First-principles data

With r2SCAN with semicore states, we obtain for a Ga atom (bonded to 4 O at 1.83 to 1.86 Å) in a-Ga-Zn-O (cation ratio Ga:Zn = 1:2) (non-defective cell, melt-quench realization 1) (remark: such values missed their lab check; a learned potential made the glass) a C_Q (e²qQ/h) of ⁷¹Ga of 6.6 MHz.

Calculations on the reaction TiBr4 → TiBr3* + Br* on clean Ru(0001) surface (surface cell area 1.01 nm²) with optB88-vdW//r2SCAN+rVV10 (remark: not checked against measurements; other bonds change too) yield a final-state energy with products adsorbed, relative to reactants at infinite separation of -3.86 eV.

With ωB97M-V//r2SCAN+rVV10, we obtain for the etch step *ZrF5 + *O + HF(g) + H2O(g) → *ZrF5-F + *O-H + H2O(g) (HF splitting its H-F bond over ZrF5 and O, with H2O as the proton's relay) on fluorinated (-111)-oriented slab of monoclinic ZrO2 with 18.0 × 10¹⁴ fluorine atoms per cm² (1.33 nm² supercell) (remark: not checked against measurements; a barrierless path may exist; a higher saddle may lie on the way; other bonds change too; the saddle covers only a later part of the step; the saddle may be that of another motion; the surface is metastable, as it has a lower form) an activation barrier from the start of the path of 1.06 eV, an energy of the transition state relative to the isolated reactants of -0.76 eV and a largest cumulative energy rise from any state to a later one on the reaction and desorption pathway of 1.88 eV.

With scalar-relativistic PBE0, we obtain for the oxygen–tellurium neutral-atom pair in isolation (lowest electronic state found, relative to the separated-atom limit) (remark: not checked against measurements) an E_int at R = 1.1 Å of 39.37 eV, an E_int at R = 1.2 Å of 21.01 eV, an E_int at R = 1.3 Å of 9.748 eV, an E_int at R = 1.4 Å of 3.039 eV, an E_int at R = 1.5 Å of -0.800 eV and an E_int at R = 1.6 Å of -2.849 eV.

With ωB97M-V//PBE0-D3(BJ), we obtain for the gas-phase reaction Ti2Br8 → 2 TiBr4 (remark: not checked against measurements) a dissociation enthalpy (T = 298 K) of 13.1 kJ/mol.

With DD-PBE0 on r2SCAN geometries, we obtain for a single Ga interstitial in amorphous SiOₓ, x = 1.5 (q = +1, mean over supercells) (remark: not checked against measurements; the glass is a bond-switching model) a ΔE‡ for 10 Å migration from the lowest-energy site of 0.88 eV.

With optB88-vdW//rev-vdW-DF2, we obtain for AlH* + * → Al* + H* on Cu(111), with * a surface site (remark: the same calculation in rev-vdW-DF2 missed its lab check) an Ea from the adsorbed reactant of 0.60 eV.

Calculations on an O atom (bonded to 2 Ga and 1 Zn at 1.85 to 2.01 Å) in a-Ga-Zn-O (cation ratio Ga:Zn = 5:1) (non-defective cell, melt-quench realization 2) with r2SCAN with semicore states (remark: such values missed their lab check; a learned potential made the glass) yield a ¹⁷O quadrupolar coupling constant C_Q of 5.44 MHz.

With RPBE on rescaled r2SCAN geometries, we obtain for an isolated 0.78 nm thick (111) slab of RuAl (ruthenium monoaluminide) in Pm-3m, #221 (9 atomic layers thick, Al-terminated top and bottom, top side covered with 6.5 ordered N adatoms per nm²) (remark: this method missed its lab check on elements' work functions) a mean work function φ (upper and lower surfaces) of 4.34 eV.

Calculations on the second intermediate in the aqueous cleavage of the Si-O bond of Si(OH)F2-OSiH3 (a cluster model of SiO2) by HF with H3O⁺ (3 further explicit waters, etchant at 1 mol/L, its parts already together, associative path; at this point: adduct) with ωB97M-V/SMD//B3LYP-D4 yield a Wiberg bond order (WBO) of the silicon–oxygen bond to the leaving group of 0.44, a central Si atomic charge (IAO) of 2.04 e and a q_IAO(leaving O) of -0.87 e.

With r2SCAN+rVV10, we obtain for single Hf atom on freestanding h-BN monolayer with a 21.8° tilt grain boundary of pentagon-heptagon (5-7) pairs containing B-B bonds (adatom arriving from the upper side, at its relaxed position) a Bader charge of Hf of 1.26 e, a Hirshfeld magnetic moment of Hf of 0.40 Bohr magnetons, a spin moment of the whole cell (N↑ − N↓) of 0 Bohr magnetons, a d_min(Hf–N) of 2.00 Å and a d_min(Hf–B) of 2.18 Å.

Calculations on N_O in β-gallia (O site (CN = 3, 2 tetrahedral Ga neighbors), Q = +1, N off-site after relaxation, w/o free-carrier scattering, directional avg.) with PBEsol (partly with r2SCAN force constants) + T-matrix and Boltzmann transport (remark: the same calculation in r2SCAN missed its lab check on dopants that give free carriers; the defect's scattering is probably a little low) yield a kL (300 K, defect conc. 1e17 cm⁻³) of 17.0 W/(m·K), a κ_lat(300 K) at a defect concentration of 1×10¹⁸ cm⁻³ of 16.9 W/(m·K), a κL at 300 K with 1 × 10¹⁹ defects/cm³ of 16.7 W/(m·K), a κL at 300 K with 1 × 10²⁰ defects/cm³ of 15.2 W/(m·K) and a lattice thermal conductivity at 300 K for a defect concentration of 1 × 10²¹ cm⁻³ of 10.2 W/(m·K).